When gallium on the mercury site in trigonal ordered Cd0.5Hg0.5Te in P3m1 (1 in 9) is calculated with RPBE+D3, the theoretical highest occupied to lowest unoccupied eigenvalue gap is 0.000 eV.